DFT results

Cu2Si4O9 (P21/c) by r2SCAN+U+rVV10 -> bulk modulus 26 GPa
full-Heusler MgPd₂Sb by r2SCAN+rVV10 -> bulk modulus 124 GPa